Calculated properties

compound	symmetry	system	functional	remark	result
amorphous Si3N4 with 4.3×10¹⁴ cm⁻² NH2 and 4.3×10¹⁴ cm⁻² NH	-	tetrakis(dimethylamido)hafnium adsorbed on a full inhibitor layer of benzotriazole (bound by benzotriazole + NH2* → C6H4N3* + NH3; 3.4 per nm²), A = 1.16 nm², P = 10 Pa	transition-state theory on rev-vdW-DF2//r2SCAN+rVV10	not checked against measurements; one patch of a glass that a learned potential made; the slab has a lower form; with estimated vibrations	log10 of the equilibrium site occupancy (fraction of sites) by the intact molecule at 250 °C, neglecting reactions -10.2
O interstitial in a monoclinic HfO2(010) stack sandwiched between TiN(001) electrodes, with 7.5 more O atoms per nm²	-	in the outermost electrode plane at interface 2, 9.4×10¹³ cm⁻²	LAK	one site in one model; the defect moves or rebonds away from this site; includes a wider rearrangement of the stack; not checked against measurements	formation energy at the metal gate Fermi level, chemical potential from O2 molecules -2.25 eV
SiI3N(C(CH3)(NCH3))(CH3)(a) fragmentation to SiI2N(C(CH3)(NCH3))(CH3)(a) + I(a) on (011)-oriented IrSi with a terminating layer of Si (axes chosen so that b < a < c)	-	-	r2SCAN+rVV10//rev-vdW-DF2	not checked against measurements; a lower, chelated state may have been missed	reaction energy at infinite separation of the adsorbed species -2.60 eV
low-density amorphous InGaZnO4 (4.75 g/cm³)	-	O atom (bonded to 2 In, 1 Ga and 1 Zn; 2.55 Å from the defect) at an O vacancy (charge +2; the missing O was bonded to 1 In, 1 Ga and 1 Zn; nearest metals Zn at 2.0 Å, In at 2.3 Å, Ga at 2.9 Å, Zn at 3.2 Å and Ga at 3.3 Å)	HSE06 on r2SCAN geometries	such values missed their lab check; a learned potential made the glass	¹⁷O C_Q -3.78 MHz
the reaction AlH3(N(CH3)3)(g) → AlN(s) + 3 CH4(g)	-	-	RPBE//rev-vdW-DF2	this method missed its lab check, putting depositions too far uphill	reaction energy (electronic) -4.98 eV; reaction free energy at 200 °C with each gas at 1 bar -6.09 eV; reaction free energy at 300 °C with each gas at 1 bar -6.32 eV; reaction free energy at 400 °C with each gas at 1 bar -6.55 eV
first transition state in the aqueous cleavage of the Ge-Ge bond of Ge(GeH3)(OH)2-GeH3 (a cluster model of germanium) by HF2⁻ with NH4⁺	-	3 further explicit waters, etchant at 1 mol/L, its parts already together, direct path with no adduct; at this point: Ge-F forms and Ge-Ge breaks	ωB97M-V/SMD//B3LYP-D4	-	Wiberg bond index (WBI) for the Ge-Ge bond to the departing group 0.11; IAO atomic charge at the Ge centre 1.33 e; IAO charge on the leaving Ge -0.39 e; Ge-F Wiberg bond order (forming bond) 0.56
α-cristobalite SiO2(101) with 4.9 single silanols per nm²	-	O atom (in C6H17N2OZr; bonded to H and Zr; accepting an H bond from O) of the adsorbed product of the step O-Zr(NEtMe)3* + H2O → O-Zr(NEtMe)2(OH)* + HNEtMe (earlier: Zr(NEtMe)4 binds at O-H and loses NEtMe as HNEtMe), coverage 0.61 per nm²	PBEsol ΔSCF on r2SCAN+rVV10 geometries	its lab check passed, but had no case like this; the product may have lower forms	binding energy Eb of the oxygen 1s level with respect to the vacuum level of the surface without adsorbates (calibrated to one measured line) 537.00 eV; O 1s BE shift from the substrate signal -0.94 eV
Al2O3 on In0.5Ga0.5As(110)	-	mean line of the regular As atoms inside the In0.5Ga0.5As in a stack	PBEsol ΔSCF on HSE06 geometries	one small model of the interface; the alloy is an ordered stand-in	offset of the In0.5Ga0.5As-VBM-referenced As 3d binding energy from the vacuum-referenced value for AsH3 vapor -8.05 eV
Ti3SiC2	P63/mmc	W migration by the vacancy mechanism, on Si's site, paired with a vacancy of Si	r2SCAN	this method missed its lab check; diffusion in real samples may be far faster	Q with thermal equilibrium vacancies (relative to bulk Si) 3.31 eV
clean copper (100) surface	-	ordered monolayer of the carboxylic acid C13H26O2 (R-COOH → RCOO* + ½ H2, R = dodecyl)	BEEF-vdW on rev-vdW-DF2 geometries	this kind of calculation missed its lab check	SAM packing density with the lowest energy per adsorbate (3.94 vs 4.51 vs 5.26) 4.51 molecules/nm²
dissociative electron ionisation of an isolated BCl2(OSiH3) molecule giving neutral BCl(OSiH3), Cl⁺ and 2 outgoing electrons	-	-	ωB97M-V//ωB97X-D3(BJ)	not checked against measurements	thermochemical threshold Eth(0 K) 18.20 eV
amorphous indium gallium zinc oxide with an atomic ratio of In:Ga:Zn = 5:1:6	-	O atom (bonded to 2 In and 1 Zn; to 2 In and 2 Zn without the defect; 1.61 Å from the defect) at interstitial H (charge +1; as a hydroxyl; nearest metals Zn at 2.4 Å, Zn at 2.4 Å, In at 2.5 Å, Zn at 2.8 Å and In at 2.9 Å)	r2SCAN	not checked against measurements; a learned potential made the glass; without the cell's charged background, about 0.2 eV higher per unit of positive charge; with the core hole its sign may differ	O 1s binding energy shift in the initial-state approximation, relative to the O mean in the pristine film 0.04 eV; initial-state O 1s core-level shift (CLS) from the same atom's binding energy in the pristine structure -0.01 eV
polar Pca2_1 ZrO2(001) slab between two IrAl(110) electrodes held at the same potential	-	8 cation layers, mismatch taken up by straining the CsCl-type IrAl, abrupt interfaces, no domain walls, P = 0 taken at cubic fluorite	PBEsol with a finer k-mesh on r2SCAN+rVV10 geometries	the same calculation in r2SCAN+rVV10 missed its lab check; sensitive to the k-mesh; includes any change in the interface's bonding	n-type Schottky barrier for P away from the electrode relative to P toward it -0.04 eV
atomic H adsorbed on bare amorphous HfO2	-	coverage 0.84 per nm²	r2SCAN+rVV10	one small patch, and a learned potential made the glass	adsorption-induced deformation energy of the surface 1.72 eV; interaction energy between the deformed adsorbate and the deformed surface -3.61 eV; nonlocal dispersion contribution to the adsorption energy -0.08 eV; ΔZPVE upon adsorption 0.30 eV; highest harmonic wavenumber of the adsorbate 3739 cm⁻¹
free-standing rutile (P42/mnm) TiO2(110) slab with 2 cation layers	-	nothing adsorbed on either face	one-shot HSE06 on r2SCAN+rVV10 orbitals and geometries	not checked against measurements; one-shot gaps come out too wide in this compound; the k-mesh can miss a band edge	electron affinity from the bulk CBM, averaged over both surfaces 4.00 eV
gaseous GeMe3Et	-	name: ethyltrimethylgermane	r2SCAN-D4//ωB97X-D3(BJ)	not checked against measurements	ionization energy without geometry relaxation 9.23 eV; IP_ad 8.25 eV
P at the Σ5 (001) twist grain boundary in fcc Ir	-	one solute atom per 0.74 nm²	PBEsol	the same calculation in r2SCAN missed its lab check	impurity segregation energy from substitutional solution in bulk iridium, energetically most favourable site (negative if bound) -1.50 eV
Hf0.5Zr0.5O2 in the tetragonal P42/nmc structure with Be replacing 3.12% of the cations, charge-balanced by vacancies on 1.56% of the O sites	-	epitaxially strained to the (111) plane of the polar phase at +2% biaxial strain, in its own lowest-energy orientation, single Zr16Hf15BeO63 SQS	PBEsol	not checked against measurements; the tetragonal cell is distorted, and is tetragonal only on average	smallest pseudocubic lattice constant 5.070 angstrom; bpc (apc ≤ bpc ≤ cpc) 5.123 angstrom; pseudocubic long-axis length 5.182 angstrom
CFCOH* → CFCO* + H* on Ru(0001)	-	-	rev-vdW-DF2	this method missed its lab check	Ea from the adsorbed reactant 1.09 eV; transition-state energy relative to the gas-phase reactant -3.35 eV
protonolysis reaction TiBr4(g) + N2H4(g) → Ti(NH2NH)Br3(g) + HBr(g)	-	-	ωB97M-V//ωB97X-D3(BJ)	-	ratio of the Eckart tunneling-corrected to the uncorrected rate constant for the highest TS at 100 °C 1; ratio of the Eckart tunneling-corrected to the uncorrected rate constant for the highest TS at 200 °C 1; ratio of the Eckart tunneling-corrected to the uncorrected rate constant for the highest TS at 300 °C 1; ratio of the Eckart tunneling-corrected to the uncorrected rate constant for the highest TS at 400 °C 1
CH4 adsorbate on Si(111) with a complete Si–H termination layer	-	associative (non-dissociative) adsorption at 0.87 nm⁻²	RPBE-D3//r2SCAN+rVV10	not checked against measurements	adsorption energy E_ads (negative = exothermic) -0.10 eV
atomic N on the Si-terminated hexagonal MoSi2(10-11) surface	-	1.4 nitrogen atoms per square nanometre, energetically most favourable site	r2SCAN+rVV10 on rescaled rev-vdW-DF2 geometries	the same calculation in rev-vdW-DF2 missed its lab check on pure metals	adsorption energy for NH3(g) + * → N* + 3/2 H2(g) (negative if exothermic) 0.45 eV
gaseous NbOBr2	-	name: dibromooxoniobium	r2SCAN-D4//ωB97X-D3(BJ)	not checked against measurements	ionization energy without geometry relaxation 8.71 eV; IP_ad 8.35 eV; vertical first electron affinity 1.88 eV; adiabatic electron affinity (AEA) 2.16 eV; VDE of the anion 2.36 eV
gas-phase reaction Sc(Me-amd)Cp2 → Sc(CH3NC(CH2)NCH3)Cp + CpH	-	Me-amd: N,N'-dimethylacetamidinate	PBE0-D3(BJ)	not checked against measurements	molar enthalpy of reaction at 298 K 298.6 kJ mol⁻¹; reaction entropy change, ΔSr, at 298 K and 1 bar 166 J/(mol K)
a-InGaO (In:Ga = 1:5)	-	Ga atom (bonded to 5 O; 2.50 Å from the defect) at interstitial H (charge -1; as a hydroxyl; nearest metals Ga at 2.5 Å, Ga at 2.5 Å, Ga at 2.7 Å, Ga at 3.0 Å and Ga at 3.1 Å)	r2SCAN	such values missed their lab check; a learned potential made the glass; metals trap two of the electrons, and in HSE06 such forms are almost never as stable as charge +1; includes a lasting rearrangement of the glass	⁷¹Ga QCC (C_Q) 18.8 MHz; asymmetry ηQ of the quadrupole coupling tensor 0.62
aqueous hydrolysis of the silicon–nitrogen bond by H2O in silicon nitride modeled as the Si(OH)2F-NHSiH3 cluster	-	extra explicit H2O: 3, medium: pure water, mechanism: associative	PBE0-D3(BJ)/SMD//B3LYP-D4	this method missed its lab check	ΔG(TS4) vs. separated reactants (Si–N cleavage, 25 °C) 14.6 kJ mol⁻¹; free energy of the product complex with respect to the isolated reactants at 25 °C -24.6 kJ mol⁻¹
amorphous AlOF	-	reaction Al(PMe3)2* + 3 F* → Al vacancy + AlF3(PMe3)2(g) at a top Al atom (originally bonded to 4 F and 2 O), in a rebuilt form of the surface, 1.39 nm² cell	r2SCAN+rVV10	not checked against measurements; a state may be metastable; one site of one small amorphous model	energy to desorb the etch product 4.05 eV
isolated system of one neutral boron atom and one neutral iodine atom	-	collision: head-on, energy: CM frame, electronic state: lowest found	scalar-relativistic CCSD(T)	not checked against measurements	apsis of the collision at 1 eV 1.577 angstrom; apsis of the collision at 3 eV 1.511 angstrom; apsis of the collision at 10 eV 1.363 angstrom; apsis of the collision at 30 eV 1.158 angstrom; apsis of the collision at 100 eV 0.874 angstrom; apsis of the collision at 300 eV 0.631 angstrom
OH-terminated m-ZrO2(-111) (4.5 bridging OH nm⁻²)	-	N atom (bonded to 2 H and C, and to Zr of the surface; donating an H bond to O) of intact adsorbed aniline, coverage 0.75 × 10¹⁴ cm⁻²	r2SCAN ΔSCF on r2SCAN+rVV10 geometries	its lab check passed, but had no case like this; a bond of the surface opens	binding energy Eb of the nitrogen 1s level with respect to the vacuum level of the surface without adsorbates (calibrated to one measured line) 404.40 eV
polar o-phase ZrO2 with Ce on 6.25% of cation sites, the dopants occupying neighbouring cation planes one after another, perpendicular to the Pca2_1 c axis	-	Zr30Ce2O64 simulation cell under stress-free conditions, homogeneous 180° switching through the Pbcm structure with oxygen crossing the metal-atom planes	LDA	the same calculation in r2SCAN+rVV10 missed its lab check; real films switch at far lower fields	intrinsic coercive field for forward switching, from the steepest slope of the energy path 13.6 MV/cm; intrinsic coercive field from the maximum slope of the switching path, backward 13.6 MV/cm
orthorhombic Pca21 ZrO2 in which Ge occupies 12.5% of the cation sites as a cluster of neighbouring dopants	-	unstressed Zr28Ge4O64 supercell, single-domain, long axis labelled 1, positive 3 along the polarization relative to the fluorite parent phase	LDA	not checked against measurements	e33 -2.12 C/m²; e31 -1.26 C/m²; e32 -1.86 C/m²; e15 -0.25 C/m²; e24 0.78 C/m²
third transition state in the aqueous cleavage of the Si-F bond of Si(OSiH3)3-F (a cluster model of fluorinated SiO2) by water (helped by F⁻)	-	3 further explicit waters, etchant at 1 mol/L, associative path; at this point: Si-F breaks	ωB97M-V/SMD//B3LYP-D4	-	WBI of the Si–F bond to the leaving group 0.20; IAO atomic charge at the Si centre 1.90 e; IAO charge on the leaving F -0.65 e